First-principles data

CaZrO3 crystallized in a perovskite lattice, monodomain P-1 phase under 0% (110) epitaxial strain, pseudocubic axes chosen so that a ≤ b, 0 K, lattice vectors fixed; r2SCAN+rVV10 with PBEsol's Born charges and ε∞ (remark: not checked against measurements); smallest principal value of the zero-frequency dielectric tensor: 28.5; intermediate principal static dielectric constant: 30.5; largest principal component of the total (electronic + ionic) static dielectric tensor: 56.6
TiO2 crystallized in the anatase phase, film orientation: (112), biaxial strain: +2%, space group: C2/c, axes: ideal anatase cell with a ≤ b, single domain, fixed strain, 0 K; r2SCAN+rVV10 with PBEsol's Born charges and ε∞ (remark: this method missed its lab check); smallest principal value of the zero-frequency dielectric tensor: 28.4; intermediate principal static dielectric constant: 62.3; largest principal component of the total (electronic + ionic) static dielectric tensor: 68.8
anatase TiO2 with 2 Al for Ti and 1 O vacancy in 8 formula units, lowest arrangement found, (001) film at +2% biaxial strain, space group P-1, the ideal anatase cell's axes a ≤ b, single domain at 0 K and fixed strain; r2SCAN+rVV10 with PBEsol's Born charges and ε∞ (remark: this method missed its lab check); smallest principal value of the zero-frequency dielectric tensor: 14.4; intermediate principal static dielectric constant: 18.3; largest principal component of the total (electronic + ionic) static dielectric tensor: 22.6
In-doped rutile TiO2 with 2 In replacing Ti and 1 O vacancy per 8 formula units, lowest-energy config. found, zero-stress cell, s.g. Imm2, ideal-rutile axes a ≤ b, monodomain, const. strain, 0 K; GGA-PBEsol (remark: the same calculation in r2SCAN+rVV10 missed its lab check; undoped rutile TiO2 comes out much too soft); smallest principal value of the zero-frequency dielectric tensor: 15.2; intermediate principal static dielectric constant: 33.5; largest principal component of the total (electronic + ionic) static dielectric tensor: 58.2
a (110) superlattice of rock-salt SrO and BaO, 2 and 1 cation planes in turn, stress-free, space group Immm, pseudocubic axes a ≤ b, single domain at 0 K and fixed strain; GGA-PBEsol (remark: not checked against measurements); smallest principal value of the zero-frequency dielectric tensor: 29.7; intermediate principal static dielectric constant: 35.6; largest principal component of the total (electronic + ionic) static dielectric tensor: 44.6
Si-doped rutile TiO2 (4 Si replacing Ti in 8 formula units), single SQS, relaxed to zero stress, space group Cm, ideal rutile axes a ≤ b, single domain, 0 K, constant strain; r2SCAN+rVV10 with PBEsol's Born charges and ε∞ (remark: this method missed its lab check; the cell is polar, so this may be a frozen ferroelectric's response; undoped rutile TiO2 comes out much too soft); smallest principal value of the zero-frequency dielectric tensor: 28.9; intermediate principal static dielectric constant: 31.1; largest principal component of the total (electronic + ionic) static dielectric tensor: 42.4
perovskite SrTiO3 with 7 Ba for Sr in 8 formula units, one quasi-random cell, stress-free, space group R3m, pseudocubic axes a ≤ b ≤ c, single domain at 0 K and fixed strain; LDA (remark: the same calculation in r2SCAN+rVV10 missed its lab check; the cell is polar, so this may be a frozen ferroelectric's response; omits the quantum motion that keeps real SrTiO3 non-polar); smallest principal value of the zero-frequency dielectric tensor: 66.4; intermediate principal static dielectric constant: 134; largest principal component of the total (electronic + ionic) static dielectric tensor: 134
rutile-type TiO2 with 1 Ba and 2 Ta substituted on the Ti sublattice per 8-formula-unit cell, single-domain Cm phase, lowest-energy configuration sampled, clamped at its stress-free lattice, 0 K, parent rutile axes ordered a ≤ b; GGA-PBEsol (remark: the same calculation in r2SCAN+rVV10 missed its lab check; the rutile cell is probably only metastable; the rutile cell is partly reconstructed; undoped rutile TiO2 comes out much too soft); smallest principal value of the zero-frequency dielectric tensor: 10.3; intermediate principal static dielectric constant: 27.9; largest principal component of the total (electronic + ionic) static dielectric tensor: 40.0